We ran LDA on hexagonal lithium zinc antimonide (P6₃mc) and found that its volume is 19.0 Å³/atom.

When orthorhombic FeCoNi(010) surface (Imm2) (3.5 Å thin film) is calculated with PBE (remark: doubtful: it includes the strain energy of another functional's geometry), the surface energy is 2.37 J/m2.

We ran MACE-MPA-0 (machine-learned potential) on orthorhombic TaNb₂Sb (Ama2) and found that its transverse speed of sound in a polycrystal is 2.862 km/s and its elastic Debye temperature is 359.4 K.

When orthorhombic GdY₅ (Amm2) is calculated with r²SCAN (remark: doubtful: it includes the strain energy of another functional's geometry), the formation energy is -0.01 eV/atom.

We ran SevenNet-0 (machine-learned potential) on hexagonal Hf₄Zr₃Al (P6̄m2) and found that its shear modulus (Hill average) is 12.84 GPa, its Young's modulus (Hill average) is 36.91 GPa, its elastic constant C11 is 118.2 GPa, its elastic constant C12 is 91.99 GPa, its elastic constant C13 is 92.15 GPa and its elastic constant C33 is 105.7 GPa.

When the neutral molybdenum vacancy (next to 6 S) in trigonal Mo₂S₃Se (P3̄m1) (supercell of 36 atoms) is calculated with PBE+D3(BJ) (remark: doubtful: the moment doesn't fit the electron count, so bands are partly filled on this k-mesh), the net spin moment of the cell is 0.871 μB and the largest spin moment on one atom is 0.098 μB.

We ran PBE on In2GaAl2PAs4 (Cm) and found that its hole mass (harmonic mean over directions) is 0.112 m_e and its energy of mixing from In3Al2PAs4 and Ga3Al2PAs4 in the Cm structure is 8.344 meV/atom.

We ran PBEsol on cubic copper(111) surface (Fm3̄m) (8.2 Å thin film) and found that its work function is 4.89 eV. When it is measured, the work function is 4.94 eV (fcc, single crystal, (111) face, photoemission).